Q: What does r2SCAN+U give for BaMn(PO4)F2 (P21/c)?
A: The site magnetic moment (max.) is 3.33 μB, the saturation magnetisation μ_0M_s is 0.00 T and the energy by which FM order is favored over the best competing order is -5 meV per magnetic atom.

Task: estimate the DFT (r2SCAN) result for the calcium titanium tin oxide Ca47TiSn16O16 (I4/mmm).
Answer: site magnetic moment (max.) 1.28 μB, saturation magnetisation μ_0M_s 0.00 T and energy by which FM order is favored over the best competing order -2 meV per magnetic atom